Crystal, System, Theory, Remark, ¹⁷O isotropic hfcc [MHz], Oxygen-17 principal hyperfine parameter A of smallest magnitude [MHz], Intermediate-magnitude principal value of the ¹⁷O hyperfine tensor [MHz], Principal value of A(¹⁷O) with the largest magnitude [MHz]
amorphous InGaZnO4 of low density (5.24 g/cm³), "O atom (neighbours Ga at 1.82 Å (which has 4 O), In at 2.08 Å (4 O), In at 2.18 Å (6 O); 2.75 Å from the defect) at an O vacancy (charge +1; the missing O was bonded to 1 In, 1 Ga and 1 Zn; nearest metals In at 1.8 Å, Zn at 2.1 Å, Ga at 2.8 Å, In at 3.0 Å and Ga at 3.3 Å)", r2SCAN, not checked against measurements; a learned potential made the glass; this form is never the stable one in HSE06, -49.2, -37.4, -37.5, -72.8
amorphous Ga-Zn oxide (Ga:Zn = 1:2), "O atom (neighbours Ga at 1.85 Å (which has 3 O), Ga at 1.86 Å (4 O), Ga at 1.94 Å (4 O); 1.86 Å from the defect) at an O vacancy (charge +1; the missing O was bonded to 3 Ga; nearest metals Ga at 1.6 Å, Ga at 1.9 Å, Ga at 2.4 Å, Zn at 3.5 Å and Zn at 3.7 Å)", LAK on r²SCAN geometries, not checked against measurements; a learned potential made the glass; this form is never the stable one in HSE06, -77.0, -64.0, -65.0, -103
amorphous In-Ga-Zn oxide (In:Ga:Zn = 2:3:1), "O atom (neighbours Ga at 1.86 Å (which has 4 O), Ga at 1.87 Å (4 O), Ga at 1.88 Å (3 O); 3.61 Å from the defect) at an O vacancy holding one H (charge 0; as H on metal; the missing O was bonded to 1 In, 1 Ga and 1 Zn; nearest metals In at 1.9 Å, Zn at 2.1 Å, Ga at 2.3 Å, In at 3.3 Å and In at 3.4 Å)", HSE06 on r²SCAN geometries, not checked against measurements; a learned potential made the glass; it may ionize in a larger cell; this form is never the stable one in HSE06, -53.7, -45.5, -46.0, -69.6
amorphous Ga-Zn oxide (Ga:Zn = 1:1), "O atom (neighbours Ga at 1.83 Å (which has 4 O), Ga at 1.94 Å (4 O), Zn at 2.05 Å (4 O); 2.64 Å from the defect) at an O vacancy (charge +1; the missing O was bonded to 2 Ga and 1 Zn; nearest metals Ga at 1.6 Å, Ga at 1.8 Å, Zn at 2.5 Å, Ga at 3.0 Å and Zn at 3.3 Å)", HSE06 on r²SCAN geometries, not checked against measurements; a learned potential made the glass; this form is never the stable one in HSE06, -91.0, -68.0, -68.0, -137
non-crystalline Ga2O3, "O atom (neighbours Ga at 1.83 Å (which has 4 O), Ga at 1.87 Å (5 O), Ga at 2.21 Å (5 O); 2.31 Å from the defect) at interstitial H (charge 0; as unbonded H; nearest metals Ga at 2.4 Å, Ga at 2.4 Å, Ga at 2.5 Å, Ga at 2.7 Å and Ga at 3.0 Å)", r2SCAN, a learned potential made the glass; this form is never the stable one in HSE06, -32.2, -20.0, -20.8, -55.9
amorphous oxide with a metal composition of In:Ga:Zn = 5:1:6, "O atom (neighbours Zn at 1.92 Å (which has 4 O), Zn at 2.08 Å (5 O), Zn at 2.14 Å (5 O), In at 2.19 Å (6 O); 2.4 Å from the defect) at interstitial H (charge 0; as H on metal; nearest metals Zn at 1.8 Å, Zn at 1.8 Å, Zn at 1.8 Å, In at 2.9 Å and Zn at 3.3 Å)", LAK on r²SCAN geometries, a learned potential made the glass; the structure isn't a minimum in HSE06; this form is never the stable one in HSE06, -27.3, -7.7, -8.3, -66.0
amorphous In-Ga-Zn oxide (In:Ga:Zn = 1:1:2), "O atom (neighbours Ga at 1.85 Å (which has 3 O), Zn at 2.00 Å (4 O), In at 2.26 Å (6 O); 2.75 Å from the defect) at an O vacancy (charge +1; the missing O was bonded to 1 In, 1 Ga and 2 Zn; nearest metals Ga at 1.7 Å, Zn at 2.2 Å, In at 2.4 Å, Zn at 2.9 Å and Ga at 3.2 Å)", LAK on r²SCAN geometries, not checked against measurements; a learned potential made the glass; this form is never the stable one in HSE06, -44.2, -32.7, -33.3, -66.6
amorphous In-Ga oxide (In:Ga = 1:2), "O atom (neighbours Ga at 1.98 Å (which has 5 O), In at 2.19 Å (5 O), Ga at 2.20 Å (6 O), In at 2.32 Å (4 O); 2.22 Å from the defect) at an O vacancy (charge +1; the missing O was bonded to 2 In and 1 Ga; nearest metals Ga at 1.9 Å, In at 2.1 Å, In at 2.4 Å, Ga at 3.0 Å and Ga at 3.4 Å)", HSE06 on r²SCAN geometries, not checked against measurements; a learned potential made the glass; this form is never the stable one in HSE06, -49.1, -37.9, -38.5, -71.0